DFT results

Q: What does r2SCAN + dilute-defect thermodynamics give for Al8Mo3 [C2/m] (0.2 at.% excess Mo, cell with β = 101°) (remark: this method missed its lab check on diffusion in compounds; a lower path may exist)?
A: The total effective activation energy Qa for diffusion parallel to the a axis by the Mo antisite/vacancy defect pair at 300 °C, sum of formation and migration terms is 2.88 eV and the Ea,eff(Mo_i, ∥a, 300 °C), formation plus migration is 5.25 eV.